Computed values

At the DFT (r2SCAN) level, Mn2Rh9Ir (P4/mmm) shows a mean Bader basin volume (Mn) of 9.9 Å³, a mean Bader basin volume (Rh) of 14.5 Å³ and a mean Bader basin volume (Ir) of 15.1 Å³.
According to r2SCAN+U+rVV10, Cu<sub>3</sub>(TeO<sub>3</sub>)<sub>2</sub>Br<sub>2</sub> (C2/m) has a mean Bader basin volume (Cu) of 10.9 Å³, a mean Bader basin volume (Te) of 20.9 Å³, a mean Bader basin volume (Br) of 35.5 Å³ and a mean Bader basin volume (O) of 13.3 Å³.
According to DFT (r2SCAN), ZrMnSi (Pnma) has a mean Bader basin volume (Zr) of 14.6 Å³, a mean Bader basin volume (Mn) of 14.0 Å³ and a mean Bader basin volume (Si) of 20.1 Å³.
At the DFT (r2SCAN) level, Cs<sub>2</sub>Nb<sub>4</sub>O<sub>11</sub> (Imma) shows a mean Bader basin volume (Cs) of 37.5 Å³, a mean Bader basin volume (Nb) of 9.4 Å³ and a mean Bader basin volume (O) of 15.3 Å³.
According to r2SCAN+U+rVV10, Ba<sub>2</sub>FeO<sub>3</sub>Br (P4/nmm) has a mean Bader basin volume (Ba) of 23.0 Å³, a mean Bader basin volume (Fe) of 8.8 Å³, a mean Bader basin volume (O) of 14.0 Å³ and a mean Bader basin volume (Br) of 33.2 Å³.
At the DFT (r2SCAN) level, Sr3Ag2Al7 (R-3m) shows a mean Bader basin volume (Sr) of 19.3 Å³, a mean Bader basin volume (Ag) of 25.8 Å³ and a mean Bader basin volume (Al) of 21.8 Å³.
According to r2SCAN+rVV10, BaSrZnTe3 (Pnma) has a mean Bader basin volume (Ba) of 28.5 Å³, a mean Bader basin volume (Sr) of 21.0 Å³, a mean Bader basin volume (Zn) of 16.4 Å³ and a mean Bader basin volume (Te) of 46.6 Å³.
At the DFT (r2SCAN) level, TbPdTl (P-62m) shows a mean Bader basin volume (Tb) of 17.7 Å³, a mean Bader basin volume (Pd) of 23.2 Å³ and a mean Bader basin volume (Tl) of 25.6 Å³.
At the DFT (r2SCAN) level, MoNiPt<sub>6</sub> (C2/m) shows a mean Bader basin volume (Mo) of 11.9 Å³, a mean Bader basin volume (Ni) of 10.3 Å³ and a mean Bader basin volume (Pt) of 16.0 Å³.
According to r2SCAN+rVV10, Ba<sub>3</sub>TaP<sub>3</sub>O (Pnma) has a mean Bader basin volume (Ba) of 28.9 Å³, a mean Bader basin volume (Ta) of 16.6 Å³, a mean Bader basin volume (P) of 40.2 Å³ and a mean Bader basin volume (O) of 16.4 Å³.
At the DFT (r2SCAN) level, Ni<sub>3</sub>VTe<sub>4</sub> (P-43m) shows a mean Bader basin volume (Ni) of 15.4 Å³, a mean Bader basin volume (V) of 11.3 Å³ and a mean Bader basin volume (Te) of 32.2 Å³.
According to DFT (r2SCAN), La2WO6 (P2/c) has a mean Bader basin volume (La) of 18.1 Å³, a mean Bader basin volume (W) of 9.2 Å³ and a mean Bader basin volume (O) of 13.9 Å³.
At the DFT (r2SCAN) level, Ca<sub>5</sub>YAu<sub>6</sub> (Immm) shows a mean Bader basin volume (Ca) of 13.8 Å³, a mean Bader basin volume (Y) of 15.4 Å³ and a mean Bader basin volume (Au) of 32.7 Å³.
According to DFT (r2SCAN), TiPd<sub>6</sub>Au<sub>2</sub> (C2/m) has a mean Bader basin volume (Ti) of 9.6 Å³, a mean Bader basin volume (Pd) of 15.6 Å³ and a mean Bader basin volume (Au) of 17.8 Å³.
According to DFT (r2SCAN), BaThF<sub>6</sub> (P-1) has a mean Bader basin volume (Ba) of 24.0 Å³, a mean Bader basin volume (Th) of 16.5 Å³ and a mean Bader basin volume (F) of 14.9 Å³.
According to DFT (r2SCAN), Nb<sub>5</sub>Ru<sub>6</sub>Zn (Cmmm) has a mean Bader basin volume (Nb) of 13.0 Å³, a mean Bader basin volume (Ru) of 17.9 Å³ and a mean Bader basin volume (Zn) of 11.5 Å³.
At the DFT (r2SCAN) level, V<sub>4</sub>FeRu (P4/mmm) shows a mean Bader basin volume (V) of 11.3 Å³, a mean Bader basin volume (Fe) of 14.8 Å³ and a mean Bader basin volume (Ru) of 18.1 Å³.
According to DFT (r2SCAN), SmAgSi (P-62m) has a mean Bader basin volume (Sm) of 18.9 Å³, a mean Bader basin volume (Ag) of 20.9 Å³ and a mean Bader basin volume (Si) of 22.9 Å³.
At the r2SCAN+U level, Ca4Fe3CrO10 (P21/c) shows a mean Bader basin volume (Ca) of 11.6 Å³, a mean Bader basin volume (Fe) of 9.1 Å³, a mean Bader basin volume (Cr) of 7.5 Å³ and a mean Bader basin volume (O) of 14.0 Å³.
According to DFT (r2SCAN), Ba<sub>2</sub>Mg<sub>3</sub>ZnSn<sub>4</sub> (P-4m2) has a mean Bader basin volume (Ba) of 29.7 Å³, a mean Bader basin volume (Mg) of 8.2 Å³, a mean Bader basin volume (Zn) of 21.6 Å³ and a mean Bader basin volume (Sn) of 44.4 Å³.
At the DFT (r2SCAN) level, SmCd<sub>2</sub> (P6/mmm) shows a mean Bader basin volume (Sm) of 21.6 Å³ and a mean Bader basin volume (Cd) of 26.8 Å³.
According to r2SCAN+U, CrNbF<sub>6</sub> (I4/mmm) has a mean Bader basin volume (Cr) of 10.7 Å³, a mean Bader basin volume (Nb) of 10.5 Å³ and a mean Bader basin volume (F) of 16.4 Å³.
According to DFT (r2SCAN), La3ScAs5 (P63/mcm) has a mean Bader basin volume (La) of 21.6 Å³, a mean Bader basin volume (Sc) of 10.7 Å³ and a mean Bader basin volume (As) of 28.2 Å³.
According to r2SCAN+rVV10, K<sub>2</sub>PdTeSe (Imm2) has a mean Bader basin volume (K) of 22.0 Å³, a mean Bader basin volume (Pd) of 24.5 Å³, a mean Bader basin volume (Te) of 41.8 Å³ and a mean Bader basin volume (Se) of 35.8 Å³.